DFT results

- rhombohedral Ni2Se3 (R-3m, #166), lattice parameters set to Pd2Se3 values: rev-vdW-DF2 near-Fermi-level density of states (DOS, window half-width ≈ 0.2 eV) 0.627 states/eV per atom